Simulation summary

rSCAN predicts that orthorhombic WSi3C4 (Amm2) has a density of states N(E) averaged over approximately EF ± 0.2 eV of 0.268 states/eV per atom.